r²SCAN run on ScHfRuAl in #99 finished: permittivity at 633 nm (ε1) = 13, permittivity at 633 nm (ε2) = 29